Calculated properties

Task: estimate the r2SCAN result for K2CdZn2Te4 (space group C2/m).
Answer: r2SCAN gap without the coupling 1.28 eV

Task: estimate the HSE06 result for ordered RuTe₁.₅Se₀.₅ (space group Pm).
Answer: calculated band gap with spin-orbit coupling 0.00 eV

Q: What does r2SCAN give for Al₆GaSc (space group Cmmm)?
A: The interband ε2 (3 eV) is 17 and the interband ε2 (5 eV) is 4.4.

Q: What does r²SCAN+rVV10 give for C₂₀H₂₀Cl₂MnN₄O₂ (space group P1̄)?
A: The electrons per atom (filled shells, C 2p) is 2.6, the band centre from the valence band top (filled shells, C 2p) is -6.09 eV, the electrons per atom (filled shells, O 2p) is 5.1, the band centre from the valence band top (filled shells, O 2p) is -5.82 eV, the electrons per atom (filled shells, Cl 3p) is 5.7 and the band centre from the valence band top (filled shells, Cl 3p) is -2.65 eV.

Q: What does r²SCAN+U give for CaCr2(P2O7)2 (space group P1)?
A: The gap slope with pressure is 42.1 meV/GPa, the calculated gap slope with log volume is -3.61 eV, the calculated least direct gap slope with log volume is -3.59 eV, the log moment slope with log volume is 0.06 and the hydrostatic bulk modulus is 85.8 GPa.

Q: What does r2SCAN give for Ga₄SiO₈ (space group C2/m)?
A: The bulk over shear modulus is 2.08, the longitudinal sound speed is 7.57 km/s, the transverse sound speed is 4.10 km/s, the mean sound speed is 4.57 km/s, the Debye temperature is 623 K and the minimum lattice thermal conductivity is 1.8 W/(m K).

Q: What does r2SCAN give for RuMn₃Ca₄Si₄ (space group P4̄m2)?
A: The field gradient Vzz (Ru) is 2.03 ×10²¹ V/m², the field gradient's asymmetry (Ru) is 0.00, the quadrupole coupling size (Ru) is 22.6 MHz and the highest NQR line (Ru) is 6.78 MHz.

Q: What does r2SCAN give for SnRhRu₂Sc₄ (space group R3̄m)?
A: The states at Fermi level with spin-orbit coupling is 0.31 per eV per atom.